Calculated properties

Within r2SCAN, a metal with a share of the trapped electrons at interstitial H (charge -1; with two electrons trapped on metals) in amorphous InGaZnO4 generated with a cooling rate of 3 K/ps (remark: such values missed their lab check; a learned potential made the glass; some sites may ionize in a larger cell; most sites include a lasting rearrangement of the glass; most sites are probably less stable than at charge +1) is found to have an upper end of the range of unsigned ⁷¹Ga quadrupole couplings C_Q at 11 such gallium sites of 28.5 MHz and a 1σ spread in the absolute ⁷¹Ga quadrupole coupling constant C_Q across 11 sites where the atom is Ga of 6.5 MHz.

Within LAK on r2SCAN geometries, the nearest metal to an H on metal at an O vacancy holding one H (charge +1) in amorphous gallium-zinc oxide (1:5 Ga:Zn) (remark: such values missed their lab check; a learned potential made the glass; some sites include a lasting rearrangement of the glass) is found to have an upper end of the range of unsigned ⁷¹Ga quadrupole couplings C_Q at 10 such gallium sites of 29.0 MHz and a 1σ spread in the absolute ⁷¹Ga quadrupole coupling constant C_Q across 10 sites where the atom is Ga of 7.2 MHz.

A metal with a share of the trapped electrons at an O vacancy (charge 0) in amorphous In-Ga-Zn-O (In:Ga:Zn = 1:3:2) was studied in r2SCAN (remark: such values missed their lab check; a learned potential made the glass; some sites include a lasting rearrangement of the glass), where its upper end of the range of unsigned ⁷¹Ga quadrupole couplings C_Q at 35 such gallium sites equals 30.0 MHz, its 1σ spread in the absolute ⁷¹Ga quadrupole coupling constant C_Q across 35 sites where the atom is Ga equals 6.2 MHz, its mean absolute ⁷¹Ga quadrupolar coupling constant C_Q for the 32 GaO_3 sites equals 19.0 MHz and its mean absolute ⁷¹Ga quadrupolar coupling constant C_Q for the 3 GaO_4 sites equals 14.2 MHz.

The metal atom (of those within 4 Å) whose 1s level changes most at an O vacancy (charge +2) in amorphous indium-gallium oxide (1:5 In:Ga) was studied in LAK on r2SCAN geometries (remark: such values missed their lab check; a learned potential made the glass; some sites include a lasting rearrangement of the glass), where its ⁷¹Ga QCC magnitude (C_Q), avg. of 32 sites where the metal is Ga equals 24.8 MHz, its magnitude of the weakest ⁷¹Ga NMR quadrupolar coupling C_Q among 32 such Ga sites equals 10.6 MHz, its upper end of the range of unsigned ⁷¹Ga quadrupole couplings C_Q at 32 such gallium sites equals 47.4 MHz, its 1σ spread in the absolute ⁷¹Ga quadrupole coupling constant C_Q across 32 sites where the atom is Ga equals 8.1 MHz, its mean absolute ⁷¹Ga quadrupolar coupling constant C_Q for the 28 GaO_4 sites equals 25.4 MHz and its mean absolute ⁷¹Ga quadrupolar coupling constant C_Q for the 4 GaO_5 sites equals 20.9 MHz.

The nearest metal to an H on metal at an O vacancy holding one H (charge -1; with two electrons trapped on metals) in amorphous In-Ga-Zn-O (In:Ga:Zn = 2:3:1) was studied in HSE06 on r2SCAN geometries (remark: such values missed their lab check; a learned potential made the glass; most sites may ionize in a larger cell; some sites aren't minima in HSE06; some sites include a lasting rearrangement of the glass; most sites are probably less stable than at charge +1), where its ⁷¹Ga QCC magnitude (C_Q), avg. of 21 sites where the metal is Ga equals 22.3 MHz, its magnitude of the weakest ⁷¹Ga NMR quadrupolar coupling C_Q among 21 such Ga sites equals 7.6 MHz, its upper end of the range of unsigned ⁷¹Ga quadrupole couplings C_Q at 21 such gallium sites equals 38.8 MHz, its 1σ spread in the absolute ⁷¹Ga quadrupole coupling constant C_Q across 21 sites where the atom is Ga equals 8.6 MHz, its mean ⁷¹Ga NQCC magnitude C_Q, averaged over the 11 sites bonded to 3 O and 1 H equals 25.5 MHz and its mean ⁷¹Ga NQCC magnitude C_Q, averaged over the 10 sites bonded to 4 O and 1 H equals 18.7 MHz.

Within LAK on r2SCAN geometries, a metal with a share of the trapped electrons at interstitial H (charge -1; with two electrons trapped on metals) in amorphous In-Ga-Zn-O (In:Ga:Zn = 3:1:1) (remark: such values missed their lab check; a learned potential made the glass; most sites may ionize in a larger cell; most sites include a lasting rearrangement of the glass; most sites are probably less stable than at charge +1) is found to have a ⁷¹Ga QCC magnitude (C_Q), avg. of 9 sites where the metal is Ga of 23.0 MHz, a magnitude of the weakest ⁷¹Ga NMR quadrupolar coupling C_Q among 9 such Ga sites of 11.0 MHz, an upper end of the range of unsigned ⁷¹Ga quadrupole couplings C_Q at 9 such gallium sites of 40.1 MHz and a 1σ spread in the absolute ⁷¹Ga quadrupole coupling constant C_Q across 9 sites where the atom is Ga of 10.2 MHz.